Simulation summary

| compound | space group | system | method | result |
|---|---|---|---|---|
| Ag3HfPd2 | #123 | (110)-oriented surface | GGA-PBEsol | E_surf 1.35 J/m2 |
| Li3N8Ti5 | #166 | - | r²SCAN | cell volume per atom 9.3 Å³/atom |
| DyNiSb2 | #129 | - | r²SCAN | spin polarization of the current (negative for minority spin) 0.00 %; minimum directional plasma frequency 2.58 eV; ω_p (maximum over directions) 4.69 eV; ρλ product 16.9 10⁻¹⁶ Ω m²; best-axis ρλ product 13.4 10⁻¹⁶ Ω m²; (ρλ)_max (worst axis) 36.2 10⁻¹⁶ Ω m² |
| As3Cs2P4Tl | #62 | - | r2SCAN+rVV10 | theoretical density 4.41 g/cm3; E_compound − E_competing phases 21 meV atom⁻¹; crystal binding energy relative to isolated atoms 3.08 eV per atom |
| YAlN2 | P3121 | - | HSE06 | calculated energy band gap 4.46 eV |
| AlCsFeH6 | #164 | - | r2SCAN+rVV10 | theoretical density 2.42 g/cm3; E_compound − E_competing phases 33 meV atom⁻¹; crystal binding energy relative to isolated atoms 2.80 eV per atom |
| HfMgN3Nb | #44 | - | GGA-PBEsol | net spin moment 0.00 μB/atom |
| NNbTi | #123 | - | GGA-PBEsol | cell volume per atom 12.2 Å³/atom |
| Lu2O7Si2 | #92 | - | r²SCAN | E_form -3.48 eV per atom |
| CsGd2CuS4 | Cmcm | (130) surface | r2SCAN+rVV10 | VBM depth below vacuum 4.23 eV |
| As2MgO6 | #162 | temperature: 300 | r²SCAN | largest principal value of the r2SCAN BTE lattice thermal conductivity tensor at 300 K 24.90 W m-1 K-1; mean κ_lat at 300 K with no phonon–isotope scattering (r2SCAN phonon BTE) 19.91 W m-1 K-1; 4-phonon to total scattering rate ratio for heat-carrying modes (phonon BTE, r2SCAN, 300 K) 3.7 %; r2SCAN BTE mean free path Λ_50 at 50% thermal conductivity accumulation at 300 K 44.6 nm; a-axis lattice thermal conductivity at 300 K (r2SCAN, phonon BTE) 24.90 W m-1 K-1; κ_ph(300 K) parallel to b from the Peierls–Boltzmann equation at the r²SCAN level 24.90 W m-1 K-1 |
| O8SnTh3 | #13 | (211)-oriented surface | r²SCAN | E_surf 1.06 J/m2 |
| Cu2GaPd5 | #55 | - | r²SCAN | net spin moment 0.00 μB/atom |
| Ta3Ti | #160 | - | phonons alone in r2SCAN, at 300 K | electron MFP at 300 K from r²SCAN 1.6 nm |
| Be2O3Zn | #44 | - | a fit to the RPA's screening (on r2SCAN's bands) | reciprocal screening length 1.50 Å⁻¹ |
| Bi3In4 | #11 | (10-2)-oriented surface | r2SCAN+rVV10 | E_surf 0.52 J/m2 |
| AsCd2P3Si2 | #5 | carriers: holes | full matrix elements in PBEsol, on HSE06's bands | mobility of holes computed using the full matrix elements 390 cm²/(V s) |
| VRuIr6 | P4332 | - | r²SCAN | mean imaginary relative permittivity ε″ due to interband transitions in the 800–2500 nm range 100.4; mean absorption cross section per unit volume of a small sphere in water at wavelengths from 700 to 1350 nm 2.1 μm² per μm³; mean absorption cross section per unit volume of a small sphere in water at wavelengths from 400 to 700 nm 6.9 μm² per μm³ |
| Sr6La2Al4O15 | Cc | - | HSE06 | calculated energy band gap 5.58 eV |
| AlC7NSi7 | #160 | carriers: electrons | full matrix elements in PBEsol, on HSE06's bands | electron mobility calculated with full electron–phonon matrix elements 2500 cm²/(V s) |
| Ag2ZnGa2Te5 | C2 | temperature: 300 | Boltzmann equation in PET-MAD, on a structure that the potential relaxed and DFT didn't | average lattice thermal conductivity at 300 K from the Boltzmann transport equation with a machine-learned potential 2.37 W m-1 K-1; maximum directional lattice thermal conductivity κ_lat at T = 300 K (BTE with MLIP force constants) 2.65 W m-1 K-1; phonon thermal conductivity κ_ph in the direction where it is lowest, from the Boltzmann equation with an ML potential at 300 K 2.13 W m-1 K-1; highest-to-lowest directional ratio of lattice thermal conductivity κ_l at 300 K obtained by solving the BTE with a machine learning potential (MLP) 1.24; isotopically pure mean κ_L at 300 K (MLIP, BTE) 2.39 W m-1 K-1; average fractional linewidth Γ/ω at T = 300 K from the phonon BTE with an ML potential 2.35 % |
| AlC2P | #115 | - | r²SCAN | B_0 210 GPa |
| Cr2MgO9P2 | #62 | - | r2SCAN+DMFT at 600 K with no U on the anions | photon energy at which an insulator's DMFT absorption coefficient reaches 5 μm⁻¹ 3.5 eV; DMFT-calculated solar absorptivity of the insulator at a film thickness of 200 nm 8 %; DMFT absorption coefficient at 633 nm 0.0 per μm; reflectivity at 633 nm (DMFT) 10 %; energy gap of the paramagnetic state in the DFT+DMFT calculation of optical properties 2.0 eV |
| LiPd2Te | Fm-3m | - | r²SCAN | theoretical density 8.78 g/cm3; E_compound − E_competing phases 86 meV atom⁻¹; crystal binding energy relative to isolated atoms 3.52 eV per atom; DOS at E_F 0.37 per eV per atom |